DFT results

non-crystalline In–Ga–Zn oxide with [In]:[Ga]:[Zn] = 2:3:1, O atom (bonded to 1 In and 3 Ga at 1.84 to 2.43 Å), sample 6, generated by quenching, no defect introduced
functional: HSE06 on r²SCAN geometries
remark: such values missed their lab check; a learned potential made the glass
quadrupole coupling C_Q of ¹⁷O: -3.34 MHz